Formula; Case; Method; E_ZPE [eV]
gaseous Ti(OMe)4(OMe2); name: (dimethyl ether)tetramethoxotitanium; ωB97X-D3(BJ); 6.821